DFT results

r²SCAN run on amorphous Y0.6Be0.4O1.3 on 4H-SiC (remark: a learned potential made the glass) finished: dielectric film density = 4.478 g/cm3, insulator ε_∞ = 3.531
r²SCAN run on amorphous SiO₂/predominantly crystalline HfO₂ with an oxide layer of 75% tantalum and 25% vanadium (remark: a learned potential made the glass) finished: change in threshold voltage = -0.199 V, increase in stack thickness = 3.387 angstrom, excess energy per cation over the crystalline oxide = 0.070 eV
r²SCAN+rVV10 run on monolayer PtTe2 on As(01-12) finished: rigid work of separation = 0.391 J/m^2, monolayer–substrate separation = 3.28 angstrom, contact work function = 4.560 eV, vacuum level (VL) shift due to the added sheet = -0.113 eV
r²SCAN with HSE06 band edges run on AlGaN₂(0001)–TiRu interface (remark: this method failed its lab check) finished: E_c − E_F at the interface = 0.96 eV, E_F − E_v at the interface = 3.23 eV
HSE run on O in place of As at the interface of Al(001) on GaAs(001), ending in As, 1.56×10¹⁴ per cm² (remark: a nearly equal site gives another shift; an idealized interface; the same calculation in r2SCAN failed its lab check on Si and Ge) finished: segregation energy from bulk GaAs = -1.34 eV, n-type SBH modulation by the interfacial dopant, relative to the undoped contact = -0.29 eV
r²SCAN run on largely disordered LuTi/a-HfO₂ (remark: a learned potential made the glass) finished: vacuum WF of the gate electrode with the dielectric removed = 3.201 eV, unrelaxed work of adhesion = 4.635 J/m^2
r²SCAN+rVV10 run on NiSb₂(010) with a Zr(101̄0) overlayer finished: work of separation = 3.52 J/m^2, smallest cross-interface atomic separation = 2.74 angstrom, contact potential difference = -0.83 eV
r²SCAN+rVV10 run on SrTe(100) with a TaS₂(0001) overlayer finished: smallest cross-interface atomic separation = 3.14 angstrom, interface dipole Δ = 1.50 eV
r²SCAN run on a-Hf₀.₆Ta₀.₄O₂.₂ on top of InP (remark: a learned potential made the glass; this method failed its lab check) finished: dielectric film density = 7.970 g/cm3, insulator ε_∞ = 3.970
r²SCAN with hybrid band edges run on a-MgZnO₂ on top of Si (remark: a learned potential made the glass; this method failed its lab check) finished: conduction band discontinuity ΔE_c (positive if higher in MgZnO₂) = -0.183 eV, valence band discontinuity ΔE_v (positive if higher in Si) = 3.095 eV
r²SCAN+rVV10 run on HgCdO₂(111̄) with a MoSi₂(101) overlayer (remark: this method failed a lab check: work of separation) finished: work of separation = 2.81 J/m^2
r²SCAN run on Si(001)–Y₃Si₅ interface, with interfacial La finished: interface energy per unit area = 0.51 J/m^2